Computed values

zinc-blende indium(III) phosphide, (Cd<sub>In</sub>–O<sub>P</sub>) defect complex, in its lowest form at each charge
functional: r²SCAN
algebraically smallest eigenvalue of P<sub>ij</sub>, the elastic dipole tensor, in the 0 charge state (positive if the crystal expands): -8.2 eV
intermediate eigenvalue of the elastic dipole tensor in charge state 0 (positive for lattice expansion): -8.2 eV
P<sub>1</sub> in the 0 charge state (elastic dipole principal values ordered P<sub>1</sub> ≥ P<sub>2</sub> ≥ P<sub>3</sub>, positive for dilatation of the crystal): -4.0 eV

wolfram (space group Im-3m), [0-11]-oriented step edge, as found on vicinal surfaces inclined toward (100), on the (211) face, unreconstructed, one layer high, from the vicinal (411) surface with terraces 4.6 Å wide, for the W atom with 13 neighbours within 3.28 Å
functional: GGA-PBEsol
outward relaxation perpendicular to the vicinal surface relative to the bulk-terminated position: 0.04 angstrom
average relative bond-length change Δd/d<sub>bulk</sub>: -0.4 %
centre of the occupied d band (ε<sub>d</sub> − E<sub>F</sub>): -3.01 eV

amorphous SiO<sub>2</sub> with an OH coverage of 4.1 nm⁻², etch step (*O)2SiF(OH) + HF(g) + NH3(g) → (*O)2SiF2 + H2O(g) + NH3(g) (HF replacing OH, with NH3 as the proton's relay), at a site where one Si atom starts bonded to F at 1.59, O at 1.59, O at 1.61, O at 1.63 Å, 1.45 nm² cell
functional: ωB97M-V//r²SCAN+rVV10
remark: not checked against measurements; a proton is already shared or passed in the adsorbed state; one patch of a glass that a learned potential made; one site of one small amorphous model; the reference surface relaxed to a lower form; the surface is metastable, as it has a lower form
E<sub>ads</sub> of both molecules together before reaction (negative if bound): -1.48 eV

monoclinic ZrO2 (space group P21/c), Nb on Zr's site next to interstitial H, charge +1, spin 1/2, about C1 symmetry, nucleus: Zr with 7 O at 2.05 to 2.28 Å, 3.43 Å from the atom with the most spin
functional: DD-PBE0 on HSE06 geometries
remark: hardly checked against measurements for such a metal; the isotropic part is numerically unsure by about 3 MHz; the isotropic part lacks core polarization
a<sub>iso</sub>(⁹¹Zr): -5.00 MHz